DFT results

[r2SCAN] Ba3Si2B6O16 (P-1, no. 2), (011) surface plane, top layer a half-occupied layer of Ba, then B, from the bulk band edges: electron affinity = -1.08 eV
[r²SCAN+rVV10] hexagonal GaTe, (0001) surface plane, top layer Te, then Ga, from the bulk band edges: electron affinity = 4.17 eV